Simulation summary

According to HSE06 hybrid DFT, a Ru-on-Al substitution in α-Al2O3 (space group R-3c) (most stable configuration of each charge state) (remark: the supercell may bias an open shell's anisotropy; not checked against measurements) has a formation energy change ΔE_form of the defect in charge state 0 for a -1.5% hydrostatic change in cell volume of 155 meV, a formation energy change ΔE_form of the defect in charge state 0 for a +1.5% hydrostatic change in cell volume of -148 meV, a change in defect formation energy at -2% biaxial strain in the (001) plane for charge state 0 of 312 meV, a change in defect formation energy at +2% biaxial strain in the (001) plane for charge state 0 of -318 meV, a strain-induced shift in formation energy for the lowest-energy defect orientation, uniaxial stress along [100], -1% strain, q = 0 of 55 meV and a strain-induced shift in formation energy for the lowest-energy defect orientation, uniaxial stress along [100], +1% strain, q = 0 of -56 meV.